Calculated properties

formula	method	remark	relative energy of substitutional Mo, referenced to the most stable Mo state there [eV]	relative energy of the substitutional Mo–vacancy pair on W sites, referenced to the most stable Mo state there [eV]
Mo impurity diffusion in bulk bcc-W	DFT (r2SCAN)	this method missed its lab check	0.00	3.53